Computed values

MgO (Fm-3m), Li on Mg's site next to Na on Mg's site, charge 0, spin 1, about C2v symmetry, nucleus: Na with 6 O at 2.20 to 2.27 Å, part of the defect, 2.27 Å from the atom with the most spin by DD-PBE0 on HSE06 geometries (remark: HSE06, which gave the structure, may spread the hole too far; the isotropic part lacks core polarization) => isotropic ²³Na HFCC -2.70 MHz, ²³Na dipolar hyperfine coupling T (A∥ = a_iso + 2T) -1.19 MHz